Calculated properties

the nickel cobalt oxide Ni3CoO4 (space group Pm-3m, no. 221) was studied in r2SCAN+U, where its formation energy from the elements equals -1.23 eV/atom. Within r²SCAN, the strontium lead titanium oxide Sr2PbTiO6 (space group P21/c, no. 14) is found to have a formation energy from the elements of -2.66 eV/atom. V2O3(SeO3)2 (space group P21/c, no. 14) was studied in r²SCAN, where its formation energy from the elements equals -1.67 eV/atom. MgSi7C7 (space group P3m1, no. 156) was studied in GGA-PBEsol, where its formation energy from the elements equals -0.17 eV/atom. Within r²SCAN, LaScN2 (space group P4/nmm) (no spin) is found to have a formation energy from the elements of -1.70 eV/atom. Within r2SCAN+rVV10, the cadmium zinc sulfide Cd3ZnS4 (space group P63mc, no. 186) is found to have a formation energy from the elements of -0.83 eV/atom. OsO3 (osmium(VI) oxide) (space group Pm-3m, no. 221) was studied in r²SCAN, where its formation energy from the elements equals -1.05 eV/atom. Within HSE06, ThSnNSeI (space group Pmmn, no. 59) is found to have a formation energy from the elements of -1.31 eV/atom. Within r2SCAN+rVV10, Ba4In8AsP7 (space group P3m1, no. 156) is found to have a formation energy from the elements of -0.77 eV/atom. Within r²SCAN, the ytterbium platinum gold boride YbPt2AuB (space group P4mm, no. 99) is found to have a formation energy from the elements of -0.75 eV/atom. Within r2SCANh, NaF (sodium fluoride) (space group P63/mmc, no. 194) is found to have a formation energy from the elements of -2.93 eV/atom. When NaF (rocksalt, Fm-3m) is measured, the formation enthalpy is -576.5 kJ/mol (298 K). Within r²SCAN, MgSc3Ti9N14 (space group R3) is found to have a formation energy from the elements of -1.87 eV/atom. Within r²SCAN, LiCaTiTaO6 (space group P42/n, no. 86) is found to have a formation energy from the elements of -3.18 eV/atom. Within r2SCAN+rVV10, SmHgW2O8 (space group P-1) is found to have a formation energy from the elements of -2.42 eV/atom. Ti2P4O13S (space group P1) was studied in r2SCAN+rVV10, where its formation energy from the elements equals -2.48 eV/atom. Within r2SCAN+rVV10, Li3Pb2Lu3Te8 (space group R-3m) is found to have a formation energy from the elements of -1.17 eV/atom. Within r²SCAN, ScTeS (space group Immm) is found to have a formation energy from the elements of -1.45 eV/atom. Within r²SCAN, Ga4NbO8 (space group C2/m) is found to have a formation energy from the elements of -2.23 eV/atom. Within r2SCAN+D4, PtSe2 (platinum(IV) selenide) (space group R-3m, no. 166) is found to have a formation energy from the elements of -0.44 eV/atom. the rubidium gallium sulfide RbGaS2 (space group C2/c, no. 15) was studied in r²SCAN, where its formation energy from the elements equals -1.25 eV/atom. the cadmium zinc phosphide CdZn2P2 (space group P-3m1, no. 164) was studied in r²SCAN, where its formation energy from the elements equals -0.20 eV/atom. Within r²SCAN, Nb5SiAs2 (space group I4/mcm, no. 140) is found to have a formation energy from the elements of -0.69 eV/atom. Within r²SCAN, CsAl2Br6F (space group Pa-3, no. 205) is found to have a formation energy from the elements of -1.82 eV/atom. Within r²SCAN, the W-Fe-Zn compound WFe2Zn (space group Fm-3m, no. 225) (no spin) is found to have a formation energy from the elements of 0.24 eV/atom.